When MnFe2Ge3 (Cmmm) is calculated with r²SCAN, the maximum atomic magnetic moment μ_max is 2.52 Bohr magnetons, the Js is 0.00 T, the absolute DOS spin polarization at EF is 0.00 % and the energy advantage of parallel spin alignment over the best alternative arrangement is -8 meV per magnetic atom. When KNb3O8 (Cmcm) is calculated with r²SCAN, the modulus of rigidity is 26 GPa and the elastic modulus is 68 GPa. When interstitial Sc in Ni3Si2 (Cmcm) is calculated with r²SCAN, the volume change on inserting one Sc atom is 15.7 Å^3 and the M_tot(host cell + one Sc atom) − M_tot(host cell) is 0.00 Bohr magnetons. We ran r2SCAN+rVV10 on HgZr(AsO4)2 (C2/m) and found that its modulus of rigidity is 30 GPa and its elastic modulus is 74 GPa. When MgCd3O4 (P-43m) is calculated with r²SCAN, the D_calc is 5.88 g/cm^3, the energy relative to competing phases is 109 meV per atom and the atomization energy per atom is 3.60 eV per atom. We ran HSE on Sn4SCl6 (Cm) and found that its theoretical bandgap energy is 2.7 eV. When powellite (CaMoO4) is calculated with r²SCAN, the elongation of the equilibrium crystal shape is 1, the flatness of the equilibrium crystal shape is 1.17, the percentage of total facet area from the dominant form in the equilibrium morphology is 39.7 %, the weighted surface energy of the Wulff shape is 0.64 J m-2, the formation energy of a 5 nm nanoparticle is -2.689 eV per atom and the sphericity Ψ of the equilibrium particle shape is 0.94. We ran r²SCAN on CsPtGe (P63/mmc) and found that its net spin moment is 0.0 Bohr magnetons per atom. When Ca3Ti2O7 (Cmc21) is calculated with r²SCAN, the high-frequency dielectric constant ε∞ is 4.88, the frequency of the softest optical mode at the Brillouin-zone center is 108 1/cm and the highest zone-centre phonon wavenumber with the longitudinal-optical (LO) correction is 805 1/cm. We ran DD-RSH-CAM with spin-orbit coupling on ordered Hf0.25Ti0.75O2 (P-1) and found that its theoretical DD-RSH-CAM direct–fundamental gap difference Eg,dir − Eg is 0.08 eV. When Sn2Sb2Te5 (P-3m1) is calculated with LDA, the modulus of rigidity is 29 GPa and the elastic modulus is 73 GPa. When Ba5O4 (I4/m) is calculated with r²SCAN, the modulus of rigidity is 28 GPa and the elastic modulus is 72 GPa. When Hf2Al3C4 (P63/mmc) is calculated with r²SCAN, the elongation of the equilibrium crystal shape is 1, the flatness of the equilibrium crystal shape is 1.208, the weighted surface energy of the Wulff shape is 2.10 J m-2 and the formation energy of a 5 nm nanoparticle is -0.409 eV per atom. We ran r²SCAN on SrTe2 (I4/mcm) and found that its modulus of rigidity is 21 GPa and its elastic modulus is 52 GPa. When an interstitial Ag atom (Ag_{i}) in Cu2ZnSnTe2Se2 (C2) is calculated with the study of a defect (r2SCAN+rVV10, against HSE06's band edges), the defect formation energy (DFE) with EF at the center of the band gap, under defect-favoring growth conditions is 1.07 eV and the interstitial E_f at EF = Eg/2 (elemental chemical potential) is 1.04 eV. When Ag7CuCd16Al8S32 (I-42m) is calculated with r2SCANh, the net spin moment is 0.0 Bohr magnetons per atom.